Computed values

With r2SCAN meta-GGA, we obtain for the (120) facet of orthorhombic CaO3V a surface energy of 1.02 J/m². Calculations on the (11-20) surface of NbCuAg (P-6m2) with r2SCAN meta-GGA yield a work function of 4.76 eV. Calculations on CaSSeSn (R3m, rhombohedral) with r2SCAN+rVV10 yield a formation energy of -1.37 eV per atom. Calculations on GaLiO13Sn2Ta2Zr (C2221, orthorhombic) with HSE06 hybrid DFT yield a volume of 11.4 Å³ per atom. With the study of doping limits (r2SCAN, against HSE06's band edges), we obtain for L21 GeRu2Ti a p-type doping limit above the valence-band top of -2.09 eV and a n-type doping limit below the conduction-band bottom of 0.30 eV. With r2SCAN+rVV10, we obtain for Br2CaF2Rb2 (I4/mmm, tetragonal) a magnetic moment of 0.00 μB per atom. Calculations on PdHf2Te2 (I4/mmm) with r2SCAN+rVV10 (remark: the magnetic order is undecided) yield a magnetic moment of 0.00 μB per atom. Calculations on Ba2P2SbTa (Pnma, orthorhombic) with HSE06 hybrid DFT yield a computed least direct gap of 0.71 eV and a computed band gap with spin-orbit coupling of 0.53 eV. With r2SCAN meta-GGA, we obtain for the (110) surface of MgWOsZn (F-43m) a surface energy of 2.12 J/m². Calculations on FeN6Ta2Zn3 (P21, monoclinic) with r2SCAN meta-GGA yield a formation energy of -0.62 eV per atom. With r2SCAN+rVV10, we obtain for Ag2KS4Sb (I-42m, tetragonal) a computed band gap of 0.57 eV. Calculations on F on O's site in PbBe2(PO4)2 (P21/c) with the study of a defect in HSE06 (on r2SCAN's structures) yield a dopant donor level below the conduction-band bottom, by HSE06 of 1.68 eV, a defect's acceptor level by HSE06, above the valence-band top of 4.51 eV and a defect's deepest level by HSE06, from the nearer band edge of 1.68 eV. With r2SCAN+U, we obtain for Ca3Ni2O21P6V (P-1, triclinic) a bulk modulus of 86 GPa. With r2SCAN meta-GGA, we obtain for KWO3 (Pm-3m) a volume of 12.1 Å³ per atom. With r2SCAN meta-GGA, we obtain for BaAu2O2 (I41/amd) a density of 9.77 g/cm³, an energy above competing phases of 77 meV/atom and a cohesive energy of 4.18 eV/atom. Calculations on CaY2C (R-3m) with r2SCAN meta-GGA yield a bulk modulus of 41 GPa.